DFT results

Cu1 Ho1 S2 (space group Pnma), nitrogen substituting for sulfur, Wyckoff 4c, x = 0.3, y = 0.25, z = 0.26, in the chemical potential limit that most favors the defect; r²SCAN with HSE06 band edges (remark: further charges may be stable); formation energy E_f of the defect with charge -1 for a Fermi level at the top of the valence band 3.01 eV
W6PCl17 (space group C2), (100) surface, ending in Cl over 3 Cl, from the bulk band edges; HSE06; EA 5.35 eV